Simulation summary

At the r²SCAN+rVV10 level, a (10-10)-cut slab of B4 (wurtzite, P63mc) GaN with 6 cationic layers and vacuum on both sides (2×1 supercell, 2 HF adsorbed on each surface per 33 Å² cell) (remark: not checked against measurements) shows an in-plane surface stress τ in the direction of the 6.37 Å cell vector (positive in tension) of -0.42 N/m, a surface stress component perpendicular to the 6.37 Å axis (positive in tension) of 0.03 N/m and a surface shear stress magnitude along the 6.37 Å cell vector of 0.00 N/m.